Task: estimate the DFT (LDA) result for PbZnSSe (P6₃mc, no. 186) (at 2 GPa).
Answer: computed smallest direct gap 1.187 eV

Q: What does DFT-PBEsol give for BeAg₂SnS₄ (I4̄2m, no. 121) (remark: doubtful: the gap is so narrow that the bands may be inverted)?
A: The hole conductivity effective mass (directional harmonic mean) is 0.198 m0.

Q: What does r2SCAN+SOC give for Ge2Sc (Fmmm)?
A: The average volume per atom is 19 A^3/atom.

Task: estimate the PET-OMAD-S (machine-learned potential) result for Cd4Hg2Se4TeS (Cm).
Answer: average volume per atom 29 A^3/atom

Q: What does DFT-r2SCAN give for Zr₂RuAl₃ (R3̄m, no. 166)?
A: The average volume per atom is 17 A^3/atom.

Task: estimate the rev-vdW-DF2 result for Ge₃SiC₄ (P6̄m2, no. 187).
Answer: average volume per atom 15 A^3/atom

Q: What does PET-OMat-S (machine-learned potential) give for Ca4Pd4ZnHg (C2/m)?
A: The lowest Γ-point phonon frequency excluding acoustic modes (imaginary reported as negative) is 45.89 1/cm.

Task: estimate the DFT-HSE06 result for Y₂MoNbSi₂ (P4̄m2, no. 115).
Answer: magnetic moment 0.2 μB per atom